Calculated properties

r²SCAN run on L12 titanium trialuminide (space group Pm3̄m) finished: density = 3.45 g/cc, cohesive energy = 4.27 eV per atom, DOS(E_F) = 0.553 per eV per atom; vs measured: TiAl3 (I4/mmm): density = 3.4 g/cm³